DFT results

According to r2SCAN+rVV10, Ru(EtCp)2 adsorbed on bare RuAl(110) (coverage 1.00 per nm², intact) (remark: partly dissociated, with a bond stretched by over 18%; at best metastable, as a reacted form is lower in r2SCAN+rVV10) has a largest change in C-C bond length on adsorption of 0.066 Å.

According to r2SCAN+rVV10, tricarbonyl(1,3-cyclohexadiene)ruthenium adsorbed on bare Cu2O(111) (coverage 0.81 per nm², intact) (remark: a bond of the surface opens) has a largest change in C-C bond length on adsorption of -0.030 Å.

According to r2SCAN+rVV10, CoCp(CO)2 adsorbed on hydroxylated bixbyite Y2O3(111), with 3.1 bridging OH per nm² (coverage 0.52 per nm², intact) (remark: a bond of the surface opens) has a largest change in C-C bond length on adsorption of -0.023 Å.